HfMoN2 (P-3m1, No. 164)
functional: PW91
remark: doubtful
average electron speed at the Fermi level: 3.465 10⁵ m/s

ordered Hf0.5Zr0.5O2 (Pmmn, No. 59), (001) in-plane biaxial strain of -1.6%
functional: HSE06@PBE
calculated bandgap energy: 6.4 eV